According to r²SCAN+rVV10//rev-vdW-DF2, the reaction SiH4* → SiH3* + H* on Si-terminated MnP-type RhSi(011) (axes b < a < c) precovered with 4.4 PF3 per nm² (lateral cell area: 1.58 nm²) (remark: the same calculation in rev-vdW-DF2 missed its lab check on clean surfaces' barriers; no saddle was found on the path; the top lies below the separated reactants or products) has a peak energy of the proposed pathway relative to the adsorbed products at infinite separation of 0.67 eV.
At the DFT-r2SCAN level, an O atom (bonded to 1 Ga and 3 Zn; 2.75 Å from the defect) at interstitial H (charge -1; as H on metal; nearest metals Zn at 1.7 Å, Zn at 1.7 Å, Ga at 2.6 Å, Ga at 3.0 Å and Zn at 3.4 Å) in amorphous GaZnO_x (Ga/Zn = 1/1) (remark: such values missed their lab check; a learned potential made the glass; the structure isn't a minimum in HSE06; usually not the lowest form at this charge) shows a ¹⁷O C_Q of -1.57 MHz and an asymmetry ηQ of the quadrupole coupling tensor of 0.74.
According to HISS, the point defect Cu(Zr) in m-ZrO2 (total magnetic moment 2 μB for q = +1 and 1 μB for q = 0) (remark: the same atoms are lower as another defect; the host also self-traps holes; such values missed their lab check) has a vertical photoionization energy for hole emission from charge state +1 of 2.19 eV.
At the RPBE level, Ru substituting for Ti at the coincidence interface of C54 TiSi2(001) with Ru(0001) (one solute atom every 0.79 nm², ruthenium strained 2% and 1.4% to fit a 1:3 ratio of surface cells at 29.9° rotation, in the setting with a shortest and c longest) (remark: the same calculation in r2SCAN missed its lab check; an idealized interface, with no sites tried inside the Ru; the conductor would break within itself first) shows a change in ideal work of separation per segregant atom, Rice-Wang thermodynamic model, segregant on the Ru fracture surface (negative if embrittling) of 2.52 eV.
At the DFT-PBEsol level, randomly distributed substitutional Ti on Sc sites in Al3Sc [Pm-3m] (Sc-site fraction 23%, overall site fraction 5.8/100) shows a root-mean-square displacement of atoms from their ideal lattice positions of 0.03 Å and a maximum principal strain across cells, referenced to the volume-matched perfect crystal, with an uncertainty of up to 2 percentage points of 0.2 %.
At the r²SCAN-D4/SMD//B3LYP-D4 level, the hydrolysis of the Si–F bond of Si(OH)3-F in water (extra explicit H2O: 4, medium: pure water, mechanism: associative) (remark: this method missed its lab check; the change with temperature is unreliable) shows a per-bond log10 TST rate (rate in s⁻¹) in water alone at T = 80 °C of 2.1 and a per-bond log10 TST rate (rate in s⁻¹) in water alone at T = 160 °C of 2.1.
At the ωB97M-V/SMD//B3LYP-D4 level, the aqueous AlCl2(H2O)-AsH2 + HBr reaction (Al–As cleavage, AlAs cluster model) (with 3 extra waters treated explicitly, 1 mol L⁻¹ preassembled etchant, direct pathway involving no adduct) (remark: this method missed its lab check; another path, with a much lower barrier, may be taken instead; the metal has fewer neighbors than in many solids, so may react far more easily than its film; the metal may hold too few waters; ωB97M-V's barriers on metals are below measured ones) shows an effective activation Gibbs energy at 25 °C (maximum rise above the lowest preceding minimum, reactants included) of 34.5 kJ mol⁻¹ and a log10 k (Eyring, per bond, k in s⁻¹, 25 °C, 1 M preassociated etchant) of 6.8.
At the optB88-vdW on rev-vdW-DF2 geometries level, an ordered monolayer of the carboxylic acid C19H38O2 (R-COOH → RCOO* + ½ H2, R = octadecyl) on clean Cu(110) (Γ = 4.46 molecules nm⁻², 2/cell) (remark: not checked against measurements; noisy by about 0.05 eV) shows a WF of the uncoated surface of 4.74 eV.